We ran VASP (PBEsol with hybrid band edges) on SnSe containing 10^18.56 Na atoms/cm³, grown at 300 °C and anion richness 1 (0 = anion-poor, 1 = anion-rich) and found that its log10 of the holes per cm³ is 18.57 and its supersaturation is -0.203 eV.

We ran VASP (PBEsol with hybrid band edges) on InSe, doped with 10^18.22 cm⁻³ P, grown at 650 °C with anion share 1 and 10^0 bar of hydrogen, annealed at 600 °C and found that its log10 of the holes per cm³ is 16.60.

When WS₂ containing 10^20.55 Nb atoms/cm³, grown at 1100 °C and anion richness 0.88 (0 = anion-poor, 1 = anion-rich) is calculated with our DFT code (r²SCAN), the log10 of the holes per cm³ is 20.55 and the supersaturation is -0.248 eV.

When GaAs containing 10^19.4 Zn atoms/cm³, grown at 1000 °C and anion richness 0.5 (0 = anion-poor, 1 = anion-rich) is calculated with HSE (33% exact exchange) defect energies in mass action, the log10 of the holes per cm³ is 19.40.